First-principles data

We ran PBEsol on Ta_3 cluster adsorbed on Rh(111) (most stable flat-lying geometry) and found that its shortest Ta-Ta internuclear distance in the cluster is 3.05 Å, its shortest distance to a surface Rh atom is 2.33 Å, its net Bader charge of the cluster is 2.43 e, its net spin magnetisation of the cluster by Hirshfeld partitioning is 0.0 μ_B and its E_adh, frozen free-cluster reference (positive = bound) is 17.88 eV.
We ran r2SCAN on an O atom (bonded to 4 In; 3.58 Å from the defect) at an O vacancy (charge +2; the missing O was bonded to 3 In; nearest metals In at 1.9 Å, In at 2.0 Å, In at 2.2 Å, In at 3.7 Å and In at 3.9 Å) in amorphous In-Zn oxide (In:Zn = 5:1) (remark: not checked against measurements; a learned potential made the glass; without the cell's charged background, about 0.2 eV higher per unit of positive charge; with the core hole its sign may differ) and found that its initial-state chemical shift of the O 1s binding energy from its mean in the defect-free film is -0.23 eV and its O 1s binding energy shift without final-state effects, relative to the same atom in the absence of the defect is -0.25 eV.
When the reaction O-H* + GeCl4 + NMe3 → O-GeCl3* + NMe3·HCl (first ligand exchange) on (101) face of α-cristobalite (SiO2) bearing 4.9 single silanols (≡Si–OH) per square nanometre (1.63 nm² surface cell) is calculated with r2SCAN+rVV10, the net change over the step in the simulation cell's out-of-plane dipole (positive outwards, initial surface to final surface, any gas-phase product removed) is 0.15 e Å.
When an O vacancy with added H and F near the interface of monoclinic HfO2(001) on amorphous SiO2 (z = 0.2 Å into m-HfO2, with z = 0 at interface 1) is calculated with HSE06 (remark: one site in one model; this method missed its lab check), the isotropic part of the 29Si hyperfine tensor at the atom with the largest spin, charge state -1 is -930.3 MHz.
When cleavage on the (0001) plane of Sc (space group P63/mmc) is calculated with r2SCAN (remark: this method missed its lab check; a lower, probably false magnetic state was set aside; leaves out plastic flow and lattice trapping), the ideal brittle (Griffith) fracture toughness under mode I loading is 0.466 MPa m^0.5.
When an O atom (bonded to 3 Ga; 3.50 Å from the defect) at an O vacancy with one H 2.6 Å away (charge -1; as H on metal; the missing O was bonded to 4 Ga; the metals nearest to the vacant site are Ga at 1.5 Å, Ga at 1.8 Å, Ga at 2.3 Å, Ga at 2.3 Å and Ga at 3.3 Å) in amorphous Ga2O3 is calculated with r2SCAN (remark: not checked against measurements; a learned potential made the glass; metals trap two of the electrons; without the cell's charged background, about 0.2 eV higher per unit of positive charge; with the core hole its sign may differ), the initial-state chemical shift of the O 1s binding energy from its mean in the defect-free film is 0.23 eV and the O 1s binding energy shift without final-state effects, relative to the same atom in the absence of the defect is 0.03 eV.
When the gas-phase reaction [InMe2(OtBu)]2 → 2 InMe2(OtBu) is calculated with a collision-limit estimate on ωB97M(2)//PBE0-D3(BJ) (remark: not checked against measurements), the log10 k_∞ (s⁻¹), upper bound, 200 °C is -3.9, the log10 k_∞ (s⁻¹), upper bound, 300 °C is 0.3 and the log10 k_∞ (s⁻¹), upper bound, 400 °C is 3.2.
When a surface Ga atom (bonded to 3 N, and to F of the adsorbate; 0.1 Å above the adsorbate-free surface's top heavy atom) beside reacted NF3 (split into N2 (with N from the slab, on Ga) and 3 × F (on Ga)) on clean (10-10)-oriented GaN surface (at a coverage of 1.01/nm²) is calculated with r2SCAN ΔSCF on r2SCAN+rVV10 geometries (remark: its lab check passed, but had no case like this; its calibration, in a metal, may not carry over; other products may be lower), the Ga 2p3/2 BE (vs. E_vac of the adsorbate-free surface, one-point calibration to experiment) is 1121.31 eV.